{"compound": "zirconium(IV) selenide (ZrSe2)", "space_group": "P63mc", "system": "antimony substituting for selenium (site 2 of 2), substituted fraction x = 1/16", "method": "r²SCAN+rVV10", "remark": "doubtful", "total spin moment m_s of the cell [Bohr magnetons]": 0.445, "largest single-site spin moment (m_max) [Bohr magnetons]": 0.106}